Simulation summary

We ran HSE06 on r2SCAN geometries on an In atom (neighbours O at 2.05, 2.07, 2.18, 2.19 and 2.32 Å; nearest metal Ga at 3.22 Å; 7.83 Å from the defect) at an O vacancy (charge +1; the missing O was bonded to 1 Ga and 2 Zn; nearest metals Ga at 1.8 Å, Zn at 1.9 Å, Zn at 2.2 Å, Zn at 3.2 Å and Zn at 3.5 Å) in a-InGaZnO4 (low density, 5.53 g/cc) (remark: a learned potential made the glass; this form is never the stable one in HSE06) and found that its s-like net spin within the atom's PAW radius is 0.006 electrons, its p component of the local spin magnetization in the PAW sphere is 0.002 electrons and its on-site d spin population (PAW sphere) is 0.000 electrons.